Computed values

Q: What does DFT (r2SCAN) give for CoNi$_{6}$Cu$_{2}$ (space group P$\bar{6}$m2)?
A: The reflectivity for light of wavelength 450 nm is 63 %, the reflectivity for light of wavelength 550 nm is 69 %, the reflectivity for light of wavelength 633 nm is 69 % and the reflectivity for light of wavelength 650 nm is 69 %.

Task: estimate the r2SCAN+rVV10 result for SrAg$_{3}$Se$_{3}$ (space group R$\bar{3}$).
Answer: reflectivity for light of wavelength 450 nm 20 %, reflectivity for light of wavelength 550 nm 13 %, reflectivity for light of wavelength 633 nm 9 % and reflectivity for light of wavelength 650 nm 8 %

Task: estimate the DFT (r2SCAN) result for Ni$_{2}$Rh$_{4}$IrPt (space group P4/mmm).
Answer: reflectivity for light of wavelength 450 nm 73 %, reflectivity for light of wavelength 550 nm 78 %, reflectivity for light of wavelength 633 nm 77 % and reflectivity for light of wavelength 650 nm 77 %

Q: What does DFT (r2SCAN) give for Sr$_{2}$Rh$_{2}$As (space group C2/c)?
A: The reflectivity for light of wavelength 450 nm is 43 %, the reflectivity for light of wavelength 550 nm is 50 %, the reflectivity for light of wavelength 633 nm is 54 % and the reflectivity for light of wavelength 650 nm is 54 %.

Q: What does DFT (r2SCAN) give for BaIrSn2Ge (space group I4mm)?
A: The reflectivity for light of wavelength 450 nm is 48 %, the reflectivity for light of wavelength 550 nm is 50 %, the reflectivity for light of wavelength 633 nm is 54 % and the reflectivity for light of wavelength 650 nm is 55 %.

Q: What does DFT (r2SCAN) give for sodium zinc antimonide (space group P4/nmm)?
A: The reflectivity for light of wavelength 450 nm is 49 %, the reflectivity for light of wavelength 550 nm is 44 %, the reflectivity for light of wavelength 633 nm is 40 % and the reflectivity for light of wavelength 650 nm is 39 %.

Q: What does DFT (r2SCAN) give for Li$_{2}$CuSn$_{2}$ (space group I4$_{1}$/amd)?
A: The reflectivity for light of wavelength 450 nm is 46 %, the reflectivity for light of wavelength 550 nm is 34 %, the reflectivity for light of wavelength 633 nm is 27 % and the reflectivity for light of wavelength 650 nm is 27 %.

Task: estimate the DFT (r2SCAN) result for LaPd4Al8 (space group I4/mmm).
Answer: reflectivity for light of wavelength 450 nm 51 %, reflectivity for light of wavelength 550 nm 54 %, reflectivity for light of wavelength 633 nm 57 % and reflectivity for light of wavelength 650 nm 57 %

Task: estimate the DFT (r2SCAN) result for Ba2SrCaAu (space group P4/mmm).
Answer: reflectivity for light of wavelength 450 nm 51 %, reflectivity for light of wavelength 550 nm 65 %, reflectivity for light of wavelength 633 nm 75 % and reflectivity for light of wavelength 650 nm 76 %

Q: What does DFT (r2SCAN) give for Hg$_{2}$Tl$_{7}$ (space group P$\bar{3}$m1)?
A: The reflectivity for light of wavelength 450 nm is 68 %, the reflectivity for light of wavelength 550 nm is 79 %, the reflectivity for light of wavelength 633 nm is 79 % and the reflectivity for light of wavelength 650 nm is 79 %.

Task: estimate the DFT (r2SCAN) result for Mg$_{6}$PtGa (space group I4/mmm).
Answer: reflectivity for light of wavelength 450 nm 77 %, reflectivity for light of wavelength 550 nm 82 %, reflectivity for light of wavelength 633 nm 82 % and reflectivity for light of wavelength 650 nm 81 %

Task: estimate the DFT (r2SCAN) result for Ni$_{2}$Al (space group Pnma).
Answer: reflectivity for light of wavelength 450 nm 44 %, reflectivity for light of wavelength 550 nm 54 %, reflectivity for light of wavelength 633 nm 59 % and reflectivity for light of wavelength 650 nm 59 %